[rVV10] Bi3SbTe6 [No. 8], two-dimensional crystal, 2 layers: electron band mass = 0.08 m_e
[vdW-DF] Ga5AlN6 [No. 157], C(N) center (site 3 of 3), 5.56% C (remark: doubtful: the moment doesn't fit the electron count, so bands are partly filled on this k-mesh): total spin moment per cell = 0.836 Bohr magnetons, highest spin moment of any atom = 0.252 Bohr magnetons
[MACE-MPA-0 (machine-learned potential)] HfSc3Ga2Al2 [C2/m]: average volume per atom = 18.8 Å^3/atom
[DFT (PBE)] Al2TaNbO8 [No. 3]: average volume per atom = 10.3 Å^3/atom
[DFT (PBEsol)] Fe5Si3 [No. 193], Mn(Fe) center (8-fold site), 1 in 20: electronic DOS in a window of about ±0.4 eV centered on the Fermi energy = 0.895 states/eV per atom, spin polarization P close to the Fermi level = -32.01 %, total spin moment per cell = 28.85 Bohr magnetons, highest spin moment of any atom = 1.711 Bohr magnetons
[DFT (PBEsol)] epsilon-FeSi, (001) facet, 8.8 Å film: work function = 4.55 eV
[PET-MAD-S 1.6 (machine-learned potential)] Zr2Ag [No. 139], (001) facet, 6.0 Å film: surface energy per unit area = 2.55 J m-2
[DFT (PBEsol)] CoCuGe2 [No. 31]: ΔE_f = -0.12 eV/atom
[r2SCAN meta-GGA] AlCu, (10-10)-oriented slab, about 7 Å thick ({211} on the underlying cubic axes): electronic DOS in a window of about ±0.2 eV centered on the Fermi energy = 0.259 states/eV per atom
[HSE06@PBE] chalcopyrite MgSiN2 [No. 122], (110) facet, 8.1 Å film: electron affinity (EA) = 2.41 eV
[DFT-LDA] InAg2Sb [No. 25]: average volume per atom = 20.4 Å^3/atom
[DFT (PBEsol)] NbAsO5 [P4/nmm] (remark: doubtful: it includes the strain energy of another functional's geometry): ΔE_f = -1.92 eV/atom
[DFT (PBE)] Te [No. 152], Sb(Te) center, 1 in 27 (remark: doubtful: the k-mesh, or the interpolation on it, may be too coarse): unit cell dimension a = 4.558 Å, lattice constant c = 5.841 Å, mean distance between the dopant and its 2 nearest neighbours = 2.896 Å, atomic volume change ΔΩ/Ω_0 = -1.941 %
[SevenNet-l3i5 (machine-learned potential)] CoSb3 [No. 204], neutral v(Co) center, 32-atom cell, Sb-rich: E_f = 0.63 eV
[PBE0@PBE] alpha-quartz SiO2 [No. 154], (0001) facet, 9.1 Å film: electron affinity (EA) = 3.74 eV; vs observed: SiO2 (phase not stated): electron affinity = 0.9 eV
[vdW-DF-cx] MoW3S8 [No. 44], neutral v(W) center (site 2 of 2), 24-atom cell: calculated HOMO-LUMO energy gap ΔE_HL = 0.108 eV
[optB88-vdW] Cu, (0001)-oriented slab, about 14 Å thick: electronic DOS in a window of about ±0.2 eV centered on the Fermi energy = 0.320 states/eV per atom
[DFT-LDA] CsAlBr4 [No. 62], (100) facet, 12.6 Å film: IP = 6.98 eV
[DFT (PBE)] Sc, (111)-oriented slab, about 8 Å thick, with Zr for the outermost Sc: electronic DOS in a window of about ±0.2 eV centered on the Fermi energy = 2.449 states/eV per atom
[PBE0@PBE] SiGe [No. 12], (001) facet, 10.2 Å film, hydrogen-capped: calculated bandgap energy = 2.50 eV; vs observed: Si0.5Ge0.5 (alloy, amorphous): optical gap = 1.45 eV (film, hydrogenated a-Si,Ge:H, about 50 at.% Ge, glow discharge, Tauc plot)
[HSE06 hybrid DFT] Sn2SbCl [R-3m], (11-20) surface, 9.0 Å film (remark: doubtful: the step to a band edge, which was taken from another method's bands, may not hold here): calculated direct band gap = 0.573 eV
[DFT (PBE)] BiSb3 [No. 160], Sn(Sb) center (next to 6 Sb), 1 in 21: electronic DOS in a window of about ±0.4 eV centered on the Fermi energy = 0.233 states/eV per atom
[DFT (PBE)] SnGe13Si2 [No. 156], neutral v(Ge) center (site 8 of 13), 64-atom cell: average outward displacement of the defect's nearest neighbors = -0.447 Å, greatest distance moved by any host atom = 0.507 Å
[DFT (PBEsol)] HfZrGe2O8 [No. 82], neutral v(Ge) center (site 2 of 2), 24-atom cell: calculated maximum gap around the Fermi energy = 3.333 eV, calculated HOMO-LUMO energy gap ΔE_HL = 0.294 eV
[HSE06@PBE] InSbSTe2 [R3m], sheet, 2 layers: calculated bandgap energy = 0.88 eV
[DFT (PBE)] TaNbMo3 [No. 160], (11-20) facet, 6.8 Å film: surface energy per unit area = 2.78 J m-2
[r2SCAN meta-GGA] CaNiGeH [No. 129], Ga(Ge) center, 25% Ga: electronic DOS in a window of about ±0.4 eV centered on the Fermi energy = 0.354 states/eV per atom
[DFT (PBE)] Na2Li2TeSe [No. 160], (11-20) facet, 11.8 Å film (remark: doubtful: it includes the strain energy of another functional's geometry): surface energy per unit area = 0.27 J m-2
[DFT (PBEsol)] PdAs2 [No. 15]: ΔE_f = -0.23 eV/atom
[HSE06@PBE] MoSeTe [No. 164], two-dimensional crystal, 3 layers (remark: doubtful): electron affinity (EA) = 3.37 eV
[SevenNet-0 (machine-learned potential)] Si [No. 206], neutral v(Si) center, 32-atom cell, from the pure elements: E_f = 1.15 eV; vs observed: Si (Fd-3m): vacancy formation energy = 3.6 eV (error 0.2 eV)
[DFT (PBE)] HfZr2Ni3Al3 [No. 38], (010) facet, 17.7 Å film: electronic DOS in a window of about ±0.2 eV centered on the Fermi energy = 0.591 states/eV per atom